Simulation summary

| formula | symmetry | method | maximum first-shell Nb–neighbour separation r_max [angstrom] |
|---|---|---|---|
| NbWCN | Pmm2 | PBE | 2.260 |